Simulation summary

## Y4Rh4Si7 in Cmme
r2SCAN results
V/N: 18.0 Å³ per atom

## Li4Y3Al3Si4 in Immm
PBE results
net magnetic moment μ: 0.00 Bohr magnetons per atom

## Rb3Au2Br in I4/mmm
r2SCAN+rVV10 results
density: 5.03 g cm⁻³
energy above the lowest-energy combination of other phases: 78 meV per atom
E_coh per atom: 2.69 eV/atom

## elpasolite-type AlF6NaRb2
HSE06 results
calculated minimum direct energy gap: 9.63 eV